Computed values

Co2OS [P-4m2, No. 115], FM ordering | r²SCAN (remark: doubtful: it includes the strain energy of another functional's geometry) | heat of formation: -0.47 eV/atom
ZrTiTe4, sheet, -1.2% biaxial strain in its plane | HSE | calculated energy gap: 0.00 eV
NdSe [Fm-3m, No. 225], in the unit cell of NdTe | GGA-PBE | calculated energy gap: 0.00 eV [observed: unstrained NdSe (NaCl type, Fm-3m): band gap = 0 eV (metallic, no gap)]
GeTiO3 [P4mm, No. 99] | GGA-PBE | mean atomic volume: 13.3 Å³/atom
β-Sn3N4 | PBE0@PBE | calculated minimum direct band gap: 1.954 eV [observed: Sn3N4 (γ, spinel, Fd-3m): band gap = 1.55 eV]
NaAsSSe [R3m, No. 160] | GGA-PBE | mean atomic volume: 22.1 Å³/atom
AuAg2 [I4/mmm, No. 139] | GGA-PBEsol | density of states N(E) averaged over approximately E_F ± 0.2 eV: 0.264 states/eV per atom | Fermi velocity averaged over the Fermi surface: 12.25 10⁵ m/s
CaCdAsI [Pmm2, No. 25], in the unit cell of CaMgAsI | GGA-PBE | softest optical mode frequency at q = 0 (negative if unstable): 18.70 1/cm